Calculated properties

Within r²SCAN+rVV10, monoclinic KIn$_3$I$_8$ (space group C2/m) is found to have a volume per atom of 46.3 Å³/atom.